Simulation summary

| Formula | Case | Functional | Remark | Preferred charge state in the p-type limit (Fermi level at the GaAs VBM) [e] | Stable charge state at the CBM of GaAs [e] |
|---|---|---|---|---|---|
| vacant oxygen site near the boundary between the Al2O3 overlayer and gallium-terminated GaAs(001) | 5.9 Å into the amorphous Al2O3 from interface 2, the lower cation-terminated (001) face of GaAs against Al2O3, at a site bonded to 3 Al | TASK | one site in one model; shallow levels aren't counted; includes a wider rearrangement of the stack; a lower structure may be missing | 2 | 0.00 |